Computed values

HSE gives wurtzite InN in P63mc a calculated E_gap of 0.54 eV. Experimentally, it has a band gap of 0.7 eV (300 K, direct).
MACE-MPA-0 (machine-learned potential) gives SnGeSi4N8 in Pm a wavenumber of the lowest-lying optical phonon at the Brillouin zone centre (negative if imaginary) of 95.21 1/cm.
LDA gives GaAl2N3 in P3m1 (-3% biaxial strain in the (0001) plane, other dimensions held) an electron band mass of 0.33 m0.
rev-vdW-DF2 gives Cs2AgAlF6 in Fm-3m (remark: doubtful) a hole effective mass (harmonic mean over directions) of 6.541 m0.
HSE predicts that a nanosheet of BN (+1.6% biaxial strain in its plane) has a calculated E_gap of 5.65 eV.
HSE06@PBE predicts that Hg3AsSe4I in P63mc (+1.12% shear strain between [1-100] and [11-20]) has a calculated Eg (direct) of 2.000 eV.
vdW-DF-C09 predicts that TiVO4 in I-4m2 (started as Imm2) has a DOS within ~0.4 eV of EF of 0.436 states/eV per atom, a spin polarization near EF of 80.01 % and a largest atomic spin magnetic moment of 0.796 μ_B.
GGA-PBE predicts that ScAs in F-43m has an εs of 12.9.
vdW-DF-C09 predicts that Ba2ZrRuO6 in P4/mmm has a DOS within ~0.2 eV of EF of 0.469 states/eV per atom, a spin polarization near EF of 3.35 % and a largest atomic spin magnetic moment of 0.209 μ_B.
optB86b-vdW predicts that a sheet of Bi2Sb2SeTe5 (remark: doubtful) has an ionization potential (IP) of 5.21 eV.
r2SCAN+rVV10 predicts that W2MoSi6 in C222 (-0.5% uniaxial strain along [001]) has a calculated E_gap of 0.00 eV.
PET-OMat-S (machine-learned potential) gives Co2Ni2Pd in R-3m a GH of 88.56 GPa, an E_VRH of 227.6 GPa, an elastic stiffness constant C11 of 324.0 GPa, an elastic stiffness constant C12 of 126.1 GPa, an elastic stiffness constant C13 of 88.21 GPa and an elastic stiffness constant C33 of 334.9 GPa.
GGA-PBEsol gives Y6ScAlN8 in C2/m (-3% uniaxial strain along [001], other dimensions held) an average nearest-neighbor distance ⟨dNN⟩ of 2.305 Å, a minimum first-shell distance around Al of 2.203 Å and a longest Al–neighbour distance in the first coordination sphere of 2.232 Å.
LDA predicts that HfN in P63/mmc (-3% biaxial strain in the (0001) plane) has a DOS within ~0.2 eV of EF of 0.289 states/eV per atom.
PET-MAD-S 1.6 (machine-learned potential) gives Ni2Pt2GeSi3 in Pm (at 5 GPa) a cell volume per atom of 13.5 Å³/atom.
GGA-PBEsol gives MnPtAlSn in F-43m a DOS within ~0.2 eV of EF of 0.554 states/eV per atom, an avg. Fermi velocity vF of 3.069 10⁵ m/s, a spin polarization near EF of -27.56 % and a largest atomic spin magnetic moment of 3.621 μ_B.